CaY$_2$Zn$_6$ [P6/mmm, #191] | DFT (r2SCAN) | colour CIELAB (L*) 83 | colour CIELAB (a*) -2 | colour CIELAB (b*) 20 | colour CIELAB (C*) 20
Pr(SO$_4$)(OH) [P2$_1$/c, #14] | DFT (r2SCAN) | mean Bader basin volume (Pr) 16.6 Å³ | mean Bader basin volume (H) 2.4 Å³ | mean Bader basin volume (S) 3.4 Å³ | mean Bader basin volume (O) 14.3 Å³
Ba4Ag2O [I4/mmm] | DFT (r2SCAN) | states at the Fermi level per eV per atom of its element (Ba 5d) 0.98 | states at the Fermi level per eV per atom of its element (Ag 4d) 0.029 | states at the Fermi level per eV per atom of its element (O 2p) 0.025
Ca2Ag2Zn3 [C2/m] | DFT (r2SCAN) | volume 20.6 Å³ per atom
Cs$_4$PbS$_3$ [P2$_1$, #4] | r2SCAN+rVV10 | nearest neighbours (Pb–S) 2.61 Å | nearest neighbours (Cs–S) 3.25 Å
Ta$_4$Nb$_2$Mo [P$\bar{1}$, #2] | DFT (r2SCAN) | permittivity at 633 nm (ε1) -2.2 | permittivity at 633 nm (ε2) 17
Rh$_3$Sn$_2$ [P$\bar{3}$m1, #164] | DFT (r2SCAN) | states at the Fermi level 0.28 per eV per atom
Cu$_5$Ga [C2/m, #12] | DFT (r2SCAN) | nearest neighbours (Cu–Cu) 2.52 Å | nearest neighbours (Cu–Ga) 2.55 Å
CaSeO3 [P21/c] | r2SCAN+rVV10 | bulk over shear modulus 1.90 | longitudinal sound speed 3.81 km/s | transverse sound speed 2.12 km/s | mean sound speed 2.36 km/s | Debye temperature 277 K | minimum lattice thermal conductivity 0.70 W/(m K)
CaFeP [P4/nmm] | r2SCAN+rVV10 | nearest neighbours (Fe–P) 2.46 Å | nearest neighbours (Ca–P) 2.86 Å
CaPbAc$_2$O$_6$ [P2$_1$/c, #14] | hybrid DFT (HSE06) | calculated band gap 3.82 eV
BaZr(AsO4)2 [C2/m] | DFT (r2SCAN) | distance to the next valence band 0.06 eV
Sc$_2$RuBi [P4/mmm, #123] | DFT (r2SCAN) | interband ε2 (0.5 eV) 55 | interband ε2 (0.75 eV) 36 | interband ε2 (1 eV) 31 | interband ε2 (1.25 eV) 27 | interband ε2 (1.5 eV) 26 | interband ε2 (2 eV) 19
Ba2SrIr3O12 [Cm] | hybrid DFT (HSE06) | calculated band gap 0.31 eV
MnZn$_6$ [R$\bar{3}$m, #166] | DFT (r2SCAN) | mean Bader charge (Mn) 0.48 e | mean Bader charge (Zn) -0.08 e
AgCu$_2$MnS$_4$ [I$\bar{4}$2m, #121] | DFT (r2SCAN) | wavelength (dip in reflectance) 670 nm | reflectance (dip in reflectance) 8 %
Li(O2)4 [R-3m] | r2SCAN+rVV10 | reflectance (450 nm) 14 % | reflectance (550 nm) 8 % | reflectance (633 nm) 4 % | reflectance (650 nm) 3 %
Ti$_3$Mn$_2$Pd [P4/mmm, #123] | DFT (r2SCAN) | colour CIELAB (L*) 80 | colour CIELAB (a*) 0.00 | colour CIELAB (b*) -2 | colour CIELAB (C*) 2
LiSr$_2$PaS$_5$ [Cmc2$_1$, #36] | r2SCAN with spin–orbit coupling | valence spin splitting 0.00 meV | valence spin splitting coefficient α 0.06 eV Å | conduction spin splitting 3 meV
CaBePu$_2$N$_4$ [Cmcm, #63] | DFT (r2SCAN) | nearest neighbours (Be–N) 1.66 Å | nearest neighbours (Pu–N) 2.24 Å | nearest neighbours (Ca–N) 2.64 Å
CsCo$_2$SbBr$_8$ [R$\bar{3}$, #148] | r2SCAN+U+rVV10 | nearest neighbours (Co–Br) 2.34 Å | nearest neighbours (Sb–Br) 2.81 Å | nearest neighbours (Cs–Br) 3.86 Å
Y$_3$Te$_2$Se [C2/m, #12] | r2SCAN+rVV10 | plasma frequency 2.76 eV | rms Fermi velocity 4.55 ×10⁵ m/s | resistivity times mean free path 32.2 ×10⁻¹⁶ Ω m² | lowest plasma frequency 1.93 eV | highest plasma frequency 3.26 eV | resistivity times mean free path along best axis 24.2 ×10⁻¹⁶ Ω m²
K3TaTeSe3 [R3m] | r2SCAN with spin–orbit coupling | valence spin splitting 0.00 meV | conduction spin splitting 0.00 meV | conduction spin splitting coefficient α 0.06 eV Å
PtInF$_6$ [C2/m, #12] | r2SCAN+rVV10 (remark: elastically unstable) | density 6.34 g/cm³